Computed values

PBE+D3(BJ) run on AsSbSeTe2 (space group R3m) finished: unit-cell parameter a = 4.068 Å, unit-cell parameter c = 28.77 Å, mass per unit volume = 6.415 g/cm^3, nearest-neighbor distance averaged over all atoms = 2.885 Å, average spacing between neighboring layers = 9.591 Å
PET-OMat-S+D3(BJ) (machine-learned potential) run on SnSSe (space group P3m1), Bi_Se, under -1.2% of biaxial strain in the (0001) plane, 1 in 9 finished: substitutional energy = 1.61 eV
PBEsol run on ordered SnS0.5Te0.5 (space group Cm) finished: unit-cell parameter a = 7.382 Å, cell length b = 4.262 Å, unit-cell parameter c = 7.317 Å, mass per unit volume = 6.082 g/cm^3, nearest-neighbor distance averaged over all atoms = 2.943 Å, β (conventional cell) = 109.6 deg
PBEsol run on R8 Ge(11-20) surface (space group R-3), 7.4 Å film, hydrogen-capped finished: theoretical minimum direct band gap = 1.228 eV
PBEsol run on Ga2CuInO4 (space group P-6m2), Al_Ga, 1 in 8 finished: theoretical energy gap between occupied and unoccupied states = 0.000 eV
r2SCAN+D3(BJ) run on InGaSe2 (space group Cm), sheet, 4 layers (remark: doubtful) finished: ionization energy = 5.30 eV
PBEsol run on NbV2TiO8 (space group Pmmm) finished: N(E) within ~0.4 eV of EF = 0.458 states/eV per atom, spin polarization near the Fermi level = 82.27 %, highest spin magnetic moment among all atomic sites = 1.105 μ_B
LDA run on Cu4Pt (space group R-3m) finished: unit-cell parameter a = 2.594 Å, unit-cell parameter c = 30.73 Å